Computed values

Crystal; Symmetry; System; Functional; Average DOS within approximately ±0.2 eV of the Fermi level [states/eV per atom]
Ba₄Mg₃Ag (1 1 0); P4/mmm; 11.9 Å thick film; PBEsol; 1.001
Ru4RhAl5; -; (110) film, about 9 Å thick ({310} on the underlying cubic axes), with Pt for the outermost Al; r²SCAN; 0.919